1. CaHgGe (P6$_{3}$mc): GGA-PBEsol volume 22.6 Å³ per atom
2. Sb$_{3}$Te$_{4}$ (P6$_{3}$/m): SG4 volume 30.5 Å³ per atom
3. C$_{6}$F$_{8}$O$_{4}$ (P-1), at 3 GPa: rVV10 calculated smallest direct gap 3.008 eV
4. wolframite-type scandium tantalate (P2/c): GGA-PBEsol calculated band gap 4.07 eV